When La10Sb3Te3 [P-62m] is calculated with r2SCAN+rVV10, the interband ε_2 at 3 eV is 9.1 and the interband ε_2 at 5 eV is 8.6.
When Zn7PdY2 [P-4m2] is calculated with DFT-r2SCAN, the interband ε_2 at 3 eV is 7.3 and the interband ε_2 at 5 eV is 7.2.
When CaMgIn [P-62m] is calculated with DFT-r2SCAN, the interband ε_2 at 0.5 eV is 24, the interband ε_2 at 0.75 eV is 9.8, the interband ε_2 at 1 eV is 30, the interband ε_2 at 1.25 eV is 56, the interband ε_2 at 1.5 eV is 43 and the interband ε_2 at 2 eV is 19.
When Ba2NiRhGa6 [R-3m] is calculated with DFT-r2SCAN, the interband ε_2 at 0.5 eV is 39, the interband ε_2 at 0.75 eV is 50, the interband ε_2 at 1 eV is 35, the interband ε_2 at 1.25 eV is 34, the interband ε_2 at 1.5 eV is 29 and the interband ε_2 at 2 eV is 25.
We ran DFT-r2SCAN on RuLaCa2Ba [P4/mmm] and found that its interband ε_2 at 3 eV is 6.4 and its interband ε_2 at 5 eV is 3.0.
When AlW2 [P-3m1] is calculated with DFT-r2SCAN, the interband ε_2 at 3 eV is 23 and the interband ε_2 at 5 eV is 17.
We ran DFT-r2SCAN on Zn2CuNi [Fm-3m] and found that its interband ε_2 at 0.5 eV is 13, its interband ε_2 at 0.75 eV is 5.7, its interband ε_2 at 1 eV is 2.7, its interband ε_2 at 1.25 eV is 4.0, its interband ε_2 at 1.5 eV is 7.8 and its interband ε_2 at 2 eV is 6.0.
When Sr3Ge2N2 [P21/m] is calculated with DFT-r2SCAN, the interband ε_2 at 3 eV is 6.1 and the interband ε_2 at 5 eV is 5.3.
We ran r2SCAN+rVV10 on BiAgCa [P-62m] and found that its interband ε_2 at 0.5 eV is 3.3, its interband ε_2 at 0.75 eV is 4.2, its interband ε_2 at 1 eV is 4.9, its interband ε_2 at 1.25 eV is 12, its interband ε_2 at 1.5 eV is 9.5 and its interband ε_2 at 2 eV is 19.
When InCa3P [C2/m] is calculated with r2SCAN+rVV10, the interband ε_2 at 0.5 eV is 7.4, the interband ε_2 at 0.75 eV is 10, the interband ε_2 at 1 eV is 8.0, the interband ε_2 at 1.25 eV is 9.7, the interband ε_2 at 1.5 eV is 12 and the interband ε_2 at 2 eV is 14.
We ran DFT-r2SCAN on Y2Mg2In [R-3m] and found that its interband ε_2 at 0.5 eV is 71, its interband ε_2 at 0.75 eV is 47, its interband ε_2 at 1 eV is 29, its interband ε_2 at 1.25 eV is 17, its interband ε_2 at 1.5 eV is 15 and its interband ε_2 at 2 eV is 12.
When RuLaGeO [P4/nmm] is calculated with r2SCAN+rVV10, the interband ε_2 at 0.5 eV is 17, the interband ε_2 at 0.75 eV is 13, the interband ε_2 at 1 eV is 14, the interband ε_2 at 1.25 eV is 8.1, the interband ε_2 at 1.5 eV is 4.5 and the interband ε_2 at 2 eV is 5.0.
We ran DFT-r2SCAN on InZr4GeN2 [P-6m2] and found that its interband ε_2 at 0.5 eV is 57, its interband ε_2 at 0.75 eV is 50, its interband ε_2 at 1 eV is 36, its interband ε_2 at 1.25 eV is 28, its interband ε_2 at 1.5 eV is 19 and its interband ε_2 at 2 eV is 21.
We ran DFT-r2SCAN on IrRhMn2 [I4/mmm] and found that its interband ε_2 at 3 eV is 26 and its interband ε_2 at 5 eV is 6.4.
When GaZn [P4/mmm] is calculated with DFT-r2SCAN, the interband ε_2 at 0.5 eV is 21, the interband ε_2 at 0.75 eV is 36, the interband ε_2 at 1 eV is 22, the interband ε_2 at 1.25 eV is 25, the interband ε_2 at 1.5 eV is 41 and the interband ε_2 at 2 eV is 24.
When NbIrZn [Cmcm] is calculated with DFT-r2SCAN, the interband ε_2 at 0.5 eV is 27, the interband ε_2 at 0.75 eV is 30, the interband ε_2 at 1 eV is 30, the interband ε_2 at 1.25 eV is 25, the interband ε_2 at 1.5 eV is 25 and the interband ε_2 at 2 eV is 22.